Simulation summary

Calculations on a sheet of ScTeCl (+3.6% uniaxial strain in its plane, at right angles to a shortest lattice vector) with r²SCAN yield an energy relative to the unstrained cell of 1.154 meV/atom and a uniaxial stress, positive in tension of 0.227 N/m. Calculations on double perovskite Ba2ScNbO6 in Fm-3m, #225 (+0.8% (001) biaxial strain) with PET-OMat-S+D3(BJ) (machine-learned potential) yield an energy relative to the unstrained cell of 1.715 meV/atom and a mean in-plane stress, positive in tension of 2.373 GPa. Calculations on the Li-Ba-Bi compound LiBaBi in P-62m, #189 ([0001] axis strained uniaxially by +1%) with SevenNet-0 (machine-learned potential) yield an energy relative to the unstrained cell of 0.374 meV/atom and a uniaxial stress, positive in tension of 0.348 GPa. Calculations on the scandium manganese antimonide ScMn2Sb2 in P-3m1, #164 (+2.4% (0001) biaxial strain) with MACE-MPA-0 (machine-learned potential) yield an energy relative to the unstrained cell of 3.631 meV/atom and a mean in-plane stress, positive in tension of 0.807 GPa. With LDA, we obtain for ordered Zn0.5Hg0.5I2 in P-4m2, #115 ([100] axis strained uniaxially by -0.8%) an energy relative to the unstrained cell of 0.238 meV/atom and a uniaxial stress, positive in tension of -0.272 GPa. With MACE-MPA-0 (machine-learned potential), we obtain for AuTe2I in Pmma (+3% biaxial strain in the (010) plane, other dimensions held) an energy relative to the unstrained cell of 7.490 meV/atom and a mean in-plane stress, positive in tension of 1.098 GPa. With EAM (force field), we obtain for hexagonal Mg2Ni (+1.5% (10-10) biaxial strain) an energy relative to the unstrained cell of 1.976 meV/atom and a mean in-plane stress, positive in tension of 1.072 GPa. With MACE-MPA-0 (machine-learned potential), we obtain for the Ni-Cu compound NiCu4 in R-3m, #166 (+3.6% shear, axes [1-100] and [0001]) an energy relative to the unstrained cell of 2.020 meV/atom and a shear stress of 1.491 GPa.